DFT results

monoclinic zirconium(IV) oxide [P2_1/c], Cl-Mg pair (Cl_O–Mg_Zr), charge 0, spin 1/2, on the O site with 3 Zr at a mean 2.09 Å, about C1 symmetry, nucleus: Zr with 6 O at 2.05 to 2.25 Å and 1 Cl at 2.67 Å, 5.1 Å from the atom with the most spin
functional: DD-PBE0 on HSE06 geometries
remark: this charge is never the stable one; the isotropic part lacks core polarization
⁹¹Zr anisotropic hyperfine coupling constant b (A∥ = a + 2b): -1.80 MHz